| Crystal | Symmetry | Theory | Theoretical band gap [eV] |
|---|---|---|---|
| rhombohedral BaAgCu2 | R-3m, #166 | HISS | 0.00 |